First-principles data

Task: estimate the r²SCAN result for PdCuAgAu (P4mm).
Answer: unscreened plasma energy of free electrons 6.78 eV, least unscreened plasma energy over polarisations 6.68 eV, plasmonic quality −ε1/ε2 at 633 nm 0.79, sunlight absorbed by an opaque piece 30 %, daylight through a 10 nm film 32 % and width of hyperbolic range 0.00 eV

Task: estimate the r²SCAN result for SrY2F8 (C2).
Answer: formation energy -4.37 eV per atom

Q: What does r²SCAN give for La2Mg2In3 (Cmcm)?
A: The elastic constant (C44) is 36.7 GPa, the elastic constant (C55) is 50.3 GPa and the elastic constant (C66) is 37.1 GPa.

Task: estimate the r²SCAN result for CaPd2In (P63/mmc).
Answer: field gradient Vzz (Ca) -2.27 ×10²¹ V/m², field gradient's asymmetry (Ca) 0.00, quadrupole coupling size (Ca) 2.24 MHz, highest NQR line (Ca) 0.480 MHz, field gradient Vzz (Pd) 0.91 ×10²¹ V/m² and field gradient's asymmetry (Pd) 0.00

Q: What does r2SCAN+U give for CaLaFeSnO6 (Pc)?
A: The field gradient Vzz (Ca) is -2.32 ×10²¹ V/m², the field gradient's asymmetry (Ca) is 0.10, the quadrupole coupling size (Ca) is 2.29 MHz, the highest NQR line (Ca) is 0.489 MHz, the field gradient Vzz (La) is -12.3 ×10²¹ V/m² and the field gradient's asymmetry (La) is 0.31.

Q: What does r²SCAN give for LiO3 (Imm2)?
A: The bulk over shear modulus is 1.68, the longitudinal sound speed is 5.83 km/s, the transverse sound speed is 3.36 km/s, the mean sound speed is 3.73 km/s, the Debye temperature is 520 K and the minimum lattice thermal conductivity is 1.5 W/(m K).

Task: estimate the r2SCAN+rVV10 result for Cs5Au2HCl (Cmcm).
Answer: mean Bader charge (Cs) 0.72 e, mean Bader charge (Au) -1.00 e, mean Bader charge (H) -0.75 e and mean Bader charge (Cl) -0.86 e

Q: What does r²SCAN give for SrPdO3 (C2221)?
A: The calculated least direct gap is 1.23 eV.

Q: What does r²SCAN give for Cu3Ag (P4/mmm)?
A: The unscreened plasma energy of free electrons is 8.66 eV, the least unscreened plasma energy over polarisations is 8.48 eV, the plasmonic quality −ε1/ε2 at 633 nm is 1.9, the sunlight absorbed by an opaque piece is 18 %, the daylight through a 10 nm film is 43 % and the width of hyperbolic range is 0.00 eV.

Task: estimate the r²SCAN result for cubic rubidium hexafluorogermanate (Fm-3m).
Answer: elastic constant (C11) 31.9 GPa, elastic constant (C12) 15.0 GPa and elastic constant (C44) 9.4 GPa

Q: What does r²SCAN give for La3Rh2PtSn3 (P-62m)?
A: The unscreened plasma energy of free electrons is 2.88 eV, the least unscreened plasma energy over polarisations is 2.44 eV, the lowest plasmon is 13.40 eV, the sunlight absorbed by an opaque piece is 49 %, the daylight through a 10 nm film is 21 % and the width of hyperbolic range is 0.00 eV.

Task: estimate the r2SCAN+U result for TlCeMo2O8 (P-3m1).
Answer: field gradient Vzz (Tl) -10.7 ×10²¹ V/m², field gradient's asymmetry (Tl) 0.00 and field gradient Vzz (Mo) 0.00 ×10²¹ V/m²

Q: What does r²SCAN give for Fe2Rh5Ir5 (P-1)?
A: The volume is 13.7 Å³ per atom.

Task: estimate the r2SCAN+rVV10 result for La6Al2ON (Fm-3m).
Answer: nearest neighbours (La–N) 2.50 Å, nearest neighbours (La–O) 2.54 Å and nearest neighbours (La–Al) 3.57 Å

Task: estimate the r2SCAN+rVV10 result for CuC10N4H4S4Cl2 (P-1).
Answer: field gradient Vzz (Cu) -10.1 ×10²¹ V/m², field gradient's asymmetry (Cu) 0.31, quadrupole coupling size (Cu) 53.7 MHz, highest NQR line (Cu) 27.3 MHz, field gradient Vzz (Cl) 12.5 ×10²¹ V/m² and field gradient's asymmetry (Cl) 0.43

Q: What does r2SCAN+rVV10 give for CuIn2Se4 (I-4)?
A: The formation energy is -0.50 eV per atom.